{"compound": "Ag2AsOF5", "space_group": "Imm2", "system": "+1% biaxial strain in the (001) plane", "method": "HSE06", "calculated min. direct gap [eV]": 3.314, "median ħω of optical transitions [eV]": 13.04, "strain energy [meV/atom]": 0.344, "avg. in-plane stress (+ = tension) [GPa]": 0.545}
{"compound": "rocksaline MoMgN₂", "system": "applied [112̄0]–[0001] shear of +4.5%", "method": "HSE06", "calculated min. direct gap [eV]": 2.425, "median ħω of optical transitions [eV]": 6.240, "strain energy [meV/atom]": 11.24, "shearing stress [GPa]": 8.386}
{"compound": "cubic PbCaK₂I₆", "space_group": "Fm3̄m, cubic", "method": "DD-r2SCANH", "calculated min. direct gap [eV]": 4.880}
{"compound": "monoclinic Pb₃Cd₃Se₂Te₄", "space_group": "Cm, monoclinic", "system": "at the lattice parameters of Cd₃Hg₃Se₂Te₄", "method": "HSE06", "calculated min. direct gap [eV]": 1.351}
{"compound": "monoclinic Mg₂SOCl₂", "space_group": "C2, monoclinic", "method": "rev-vdW-DF2", "calculated min. direct gap [eV]": 2.696}
{"compound": "GeS2", "space_group": "P21/c", "method": "r2SCAN+D3(BJ)", "calculated min. direct gap [eV]": 2.899}
{"compound": "orthorhombic AlGa₃In₂As₆", "space_group": "C222, orthorhombic", "system": "under biaxial strain of -1.5% in the (001) plane", "method": "evGW0@PBEsol", "calculated min. direct gap [eV]": 1.095}
{"compound": "monoclinic ordered Hf₀.₅Zr₀.₅Mo₂O₈", "space_group": "Pm, monoclinic", "system": "under biaxial strain of -0.8% in the (001) plane", "method": "HSE06", "calculated min. direct gap [eV]": 4.804}
{"compound": "rhombohedral ordered Mg₀.₅Zn₀.₅S", "space_group": "R3m, rhombohedral", "method": "evGW@r2SCAN", "calculated min. direct gap [eV]": 4.527}
{"compound": "BaSc2HfO6", "space_group": "P4/mmm", "method": "r²SCAN", "calculated min. direct gap [eV]": 1.952}
{"compound": "monoclinic Pt₂MoSe₅Te", "space_group": "Cm, monoclinic", "system": "+0.75% [010] uniaxial strain", "method": "PBE0", "calculated min. direct gap [eV]": 1.015}
{"compound": "orthorhombic chlorotrifluorosilane", "space_group": "Cmc2₁, orthorhombic", "system": "external pressure of 4 GPa", "method": "PBE0", "calculated min. direct gap [eV]": 8.956}